Simulation summary

| Compound | Space group | Case | Method | Remark | avg. Fermi velocity vF [10⁵ m/s] |
|---|---|---|---|---|---|
| hcp Re | P63/mmc | at 10 GPa | r2SCAN meta-GGA | doubtful | 5.444 |
| fcc Ca | Fm-3m, no. 225 | - | r2SCAN+D3(BJ) | - | 4.573 |
| hcp Sn | P63/mmc | - | revPBE | doubtful | 12.53 |
| Heusler TiRu₂Al | - | same cell size and shape as WRu₂Al | WC | - | 3.327 |